Computed values

- Sc2InAl2N5 (space group R-3m), R-3m order with 25% unlike pairs: vdW-DF-cx (remark: doubtful: it includes the strain energy of another functional's geometry) energy of formation -1.50 eV per atom